Calculated properties

(La, W) co-doped anatase TiO₂ (2 La_Ti + 1 W_Ti in 8 f.u.), lowest arrangement found, stress-free; r²SCAN+rVV10 (remark: this method missed its lab check; the rutile cell is partly reconstructed; the anatase cell is probably only metastable; the anatase cell is partly reconstructed; these methods wrongly put other TiO2 phases below rutile); total energy with respect to the rutile phase -116.9 meV per formula unit
(Al, Ta) co-doped anatase TiO₂ (2 Al_Ti + 2 Ta_Ti in 8 f.u.), lowest arrangement found, stress-free; PBEsol (remark: the same calculation in r2SCAN+rVV10 missed its lab check; these methods wrongly put other TiO2 phases below rutile); total energy with respect to the rutile phase -47.2 meV per formula unit
brookite TiO2 with 2 B for Ti and 1 O vacancy in 8 formula units, lowest arrangement found, stress-free; r²SCAN+rVV10 (remark: this method missed its lab check; the rutile cell is probably only metastable; the brookite cell is partly reconstructed; these methods wrongly put other TiO2 phases below rutile; the brookite cell's phonons weren't tested); total energy with respect to the rutile phase -60.2 meV per formula unit
anatase TiO₂ co-doped with 1 Dy on Ti and 1 F on O sites per 8 formula units, lowest arrangement found, stress-free; LDA (remark: the same calculation in r2SCAN+rVV10 missed its lab check; the anatase cell is probably only metastable; these methods wrongly put other TiO2 phases below rutile); total energy with respect to the rutile phase -61.2 meV per formula unit
α-PbO₂-structured TiO₂ with 2 Bi replacing Ti and 1 vacant O site for every 16 formula units, lowest arrangement found, stress-free; LDA (remark: the same calculation in r2SCAN+rVV10 missed its lab check; the rutile cell can't hold a distortion that may lower it; the α-PbO2-type cell is partly reconstructed; these methods wrongly put other TiO2 phases below rutile; the α-PbO2-type cell's phonons weren't tested); total energy with respect to the rutile phase -80.6 meV per formula unit
α-PbO₂-type TiO₂ supercell (8 formula units) containing 2 La_Ti and 2 F_O substitutional defects, lowest arrangement found, stress-free; LDA (remark: the same calculation in r2SCAN+rVV10 missed its lab check; the rutile cell is partly reconstructed; the α-PbO2-type cell is partly reconstructed; these methods wrongly put other TiO2 phases below rutile; the α-PbO2-type cell's phonons weren't tested); total energy with respect to the rutile phase -226.3 meV per formula unit
brookite TiO2 with 7 Ge for Ti in 8 formula units, one quasi-random cell, stress-free; HSE06 on r²SCAN+rVV10 geometries (remark: the same calculation in r2SCAN+rVV10 missed its lab check; these methods wrongly put other TiO2 phases below rutile; the brookite cell's phonons weren't tested); total energy with respect to the rutile phase 132.2 meV per formula unit
Ti-site co-substituted α-PbO₂-type TiO₂ (1 La + 1 Sb, 8-f.u. cell), lowest arrangement found, stress-free; HSE06 on r²SCAN+rVV10 geometries (remark: the same calculation in r2SCAN+rVV10 missed its lab check; the rutile cell is partly reconstructed; functionals give different forms of the rutile cell; the α-PbO2-type cell is partly reconstructed; these methods wrongly put other TiO2 phases below rutile; the α-PbO2-type cell's phonons weren't tested); total energy with respect to the rutile phase -40.8 meV per formula unit
(In, Sb) co-doped anatase TiO₂ (2 In_Ti + 2 Sb_Ti in 8 f.u.), lowest arrangement found, stress-free; PBEsol (remark: the same calculation in r2SCAN+rVV10 missed its lab check; these methods wrongly put other TiO2 phases below rutile); total energy with respect to the rutile phase 60.9 meV per formula unit
α-PbO2-type TiO2 with 2 Er for Ti and 1 O vacancy in 16 formula units, lowest arrangement found, stress-free; r²SCAN+rVV10 (remark: this method missed its lab check; the rutile cell can't hold a distortion that may lower it; the α-PbO2-type cell is partly reconstructed; these methods wrongly put other TiO2 phases below rutile; the α-PbO2-type cell's phonons weren't tested); total energy with respect to the rutile phase -43.7 meV per formula unit
Ti-site co-substituted α-PbO₂-type TiO₂ (1 Sc + 1 Sb, 8-f.u. cell), lowest arrangement found, stress-free; PBEsol (remark: the same calculation in r2SCAN+rVV10 missed its lab check; these methods wrongly put other TiO2 phases below rutile; the α-PbO2-type cell's phonons weren't tested); total energy with respect to the rutile phase -17.0 meV per formula unit
α-PbO₂-type polymorph of TiO₂ with 2 substitutional Ce (Ti site) per 8 TiO₂ units, one quasi-random cell, stress-free; HSE06 on r²SCAN+rVV10 geometries (remark: the same calculation in r2SCAN+rVV10 missed its lab check; the rutile cell is partly reconstructed; the α-PbO2-type cell is partly reconstructed; these methods wrongly put other TiO2 phases below rutile; the α-PbO2-type cell's phonons weren't tested); total energy with respect to the rutile phase -105.5 meV per formula unit
anatase TiO2 with 2 Al for Ti and 1 Mo for Ti in 8 formula units, lowest arrangement found, stress-free; r²SCAN+rVV10 (remark: this method missed its lab check; these methods wrongly put other TiO2 phases below rutile); total energy with respect to the rutile phase 15.8 meV per formula unit
anatase TiO2 with 1 Nd for Ti and 1 interstitial H in 8 formula units, lowest arrangement found, stress-free; r²SCAN+rVV10 (remark: this method missed its lab check; the rutile cell is partly reconstructed; these methods wrongly put other TiO2 phases below rutile); total energy with respect to the rutile phase -26.7 meV per formula unit
anatase cell of 8 TiO₂ units with indium replacing 2 of the titanium atoms and 2 Li in the interstices, lowest arrangement found, stress-free; PBEsol (remark: the same calculation in r2SCAN+rVV10 missed its lab check; these methods wrongly put other TiO2 phases below rutile); total energy with respect to the rutile phase 22.3 meV per formula unit
α-PbO2-type TiO2 with 1 Nd for Ti and 1 Ta for Ti in 8 formula units, lowest arrangement found, stress-free; LDA (remark: the same calculation in r2SCAN+rVV10 missed its lab check; functionals give different forms of the rutile cell; the α-PbO2-type cell is partly reconstructed; these methods wrongly put other TiO2 phases below rutile; the α-PbO2-type cell's phonons weren't tested); total energy with respect to the rutile phase -178.1 meV per formula unit
Ti-site co-substituted α-PbO₂-type TiO₂ (1 Zn + 2 Sb, 8-f.u. cell), lowest arrangement found, stress-free; r²SCAN+rVV10 (remark: this method missed its lab check; these methods wrongly put other TiO2 phases below rutile; the α-PbO2-type cell's phonons weren't tested); total energy with respect to the rutile phase -21.6 meV per formula unit
Pb-doped anatase TiO₂ with 2 Pb substituting for Ti and 2 oxygen vacancies per 8 formula units, lowest arrangement found, stress-free; PBEsol (remark: the same calculation in r2SCAN+rVV10 missed its lab check; the rutile cell is probably only metastable; the rutile cell is partly reconstructed; the anatase cell is probably only metastable; these methods wrongly put other TiO2 phases below rutile); total energy with respect to the rutile phase -140.0 meV per formula unit
α-PbO2-type TiO2 with 2 Zn for Ti and 2 O vacancies in 8 formula units, lowest arrangement found, stress-free; r²SCAN+rVV10 (remark: this method missed its lab check; the rutile cell is probably only metastable; the α-PbO2-type cell is probably only metastable; the α-PbO2-type cell is partly reconstructed; these methods wrongly put other TiO2 phases below rutile; the α-PbO2-type cell's phonons weren't tested); total energy with respect to the rutile phase -137.0 meV per formula unit
La-doped anatase TiO₂ with 4 La substituting for Ti and 2 oxygen vacancies per 8 formula units, lowest arrangement found, stress-free; LDA (remark: the same calculation in r2SCAN+rVV10 missed its lab check; the rutile cell is probably only metastable; the rutile cell is partly reconstructed; the anatase cell is probably only metastable; the anatase cell is partly reconstructed; these methods wrongly put other TiO2 phases below rutile); total energy with respect to the rutile phase -181.9 meV per formula unit
O-site co-substituted α-PbO₂-type TiO₂ (1 N + 1 F, 16-f.u. cell), lowest arrangement found, stress-free; PBEsol (remark: the same calculation in r2SCAN+rVV10 missed its lab check; these methods wrongly put other TiO2 phases below rutile; the α-PbO2-type cell's phonons weren't tested); total energy with respect to the rutile phase -14.8 meV per formula unit
α-PbO₂-type polymorph of TiO₂ with 1 substitutional Zr (Ti site) per 16 TiO₂ units, stress-free; HSE06 on r²SCAN+rVV10 geometries (remark: the same calculation in r2SCAN+rVV10 missed its lab check; these methods wrongly put other TiO2 phases below rutile; the α-PbO2-type cell's phonons weren't tested); total energy with respect to the rutile phase -18.2 meV per formula unit
baddeleyite-type TiO2 with 5 Zr for Ti in 8 formula units, one quasi-random cell, stress-free; HSE06 on r²SCAN+rVV10 geometries (remark: not checked against measurements; these methods wrongly put other TiO2 phases below rutile; the baddeleyite-type cell's phonons weren't tested); total energy with respect to the rutile phase -34.8 meV per formula unit
α-PbO₂-structured TiO₂ with 2 In replacing Ti and 1 vacant O site for every 8 formula units, lowest arrangement found, stress-free; HSE06 on r²SCAN+rVV10 geometries (remark: the same calculation in r2SCAN+rVV10 missed its lab check; the α-PbO2-type cell is partly reconstructed; these methods wrongly put other TiO2 phases below rutile; the α-PbO2-type cell's phonons weren't tested); total energy with respect to the rutile phase 55.0 meV per formula unit
Ti-site co-substituted α-PbO₂-type TiO₂ (1 B + 1 Ta, 8-f.u. cell), lowest arrangement found, stress-free; r²SCAN+rVV10 (remark: this method missed its lab check; these methods wrongly put other TiO2 phases below rutile; the α-PbO2-type cell's phonons weren't tested); total energy with respect to the rutile phase 1.3 meV per formula unit
(Zn, Ta) co-doped anatase TiO₂ (1 Zn_Ti + 2 Ta_Ti in 8 f.u.), lowest arrangement found, stress-free; r²SCAN+rVV10 (remark: this method missed its lab check; these methods wrongly put other TiO2 phases below rutile); total energy with respect to the rutile phase 31.0 meV per formula unit
anatase cell of 12 TiO₂ units in which neodymium replaces 2 of the titanium atoms and 1 oxygen atom is missing, lowest arrangement found, stress-free; r²SCAN+rVV10 (remark: this method missed its lab check; the rutile cell is partly reconstructed; the rutile cell can't hold a distortion that may lower it; the anatase cell is partly reconstructed; these methods wrongly put other TiO2 phases below rutile); total energy with respect to the rutile phase -42.1 meV per formula unit
(Zn, Ta) co-doped anatase TiO₂ (2 Zn_Ti + 4 Ta_Ti in 12 f.u.), lowest arrangement found, stress-free; HSE06 on r²SCAN+rVV10 geometries (remark: the same calculation in r2SCAN+rVV10 missed its lab check; these methods wrongly put other TiO2 phases below rutile); total energy with respect to the rutile phase -60.8 meV per formula unit
Ti-site co-substituted α-PbO₂-type TiO₂ (1 Pb + 2 Ta, 8-f.u. cell), lowest arrangement found, stress-free; r²SCAN+rVV10 (remark: this method missed its lab check; the α-PbO2-type cell is partly reconstructed; these methods wrongly put other TiO2 phases below rutile; the α-PbO2-type cell's phonons weren't tested); total energy with respect to the rutile phase -127.0 meV per formula unit
Mg-doped anatase TiO₂ (1 Mg substituting for Ti and 1 interstitial Mg per 8 formula units), lowest arrangement found, stress-free; LDA (remark: the same calculation in r2SCAN+rVV10 missed its lab check; these methods wrongly put other TiO2 phases below rutile); total energy with respect to the rutile phase -68.4 meV per formula unit
anatase TiO₂ co-doped with 1 La on Ti and 1 F on O sites per 16 formula units, lowest arrangement found, stress-free; LDA (remark: the same calculation in r2SCAN+rVV10 missed its lab check; the rutile cell is partly reconstructed; the rutile cell can't hold a distortion that may lower it; these methods wrongly put other TiO2 phases below rutile); total energy with respect to the rutile phase -48.6 meV per formula unit
anatase TiO2 with 1 La for Ti and 1 interstitial H in 8 formula units, lowest arrangement found, stress-free; HSE06 on r²SCAN+rVV10 geometries (remark: the same calculation in r2SCAN+rVV10 missed its lab check; the rutile cell is partly reconstructed; these methods wrongly put other TiO2 phases below rutile); total energy with respect to the rutile phase -57.1 meV per formula unit